Formula  Symmetry  Case  Functional  Result
Ta3NbW2Ru2  Pmm2  -  HSEsol  N(E) within ~0.4 eV of E_F 0.306 states/eV per atom
TaMnB4  P6/mmm  neutral B-on-Mn antisite, 48-atom cell  r2SCAN  N(E) within ~0.4 eV of E_F 0.250 states/eV per atom; degree of spin polarisation around E_F -5.84 %; maximum local spin moment 3.122 μB